Simulation summary

KPuBr6 (R-3)
functional: r2SCAN+U
3p orbital population per K atom (occupied states): 6.0
occupied K 3p band center relative to the valence band maximum: -12.07 eV
6d orbital population per Pu atom (occupied states): 2.5
5f orbital population per Pu atom (occupied states): 4.9
occupied Pu 5f band center relative to the valence band maximum: -1.75 eV
4p orbital population per Br atom (occupied states): 5.2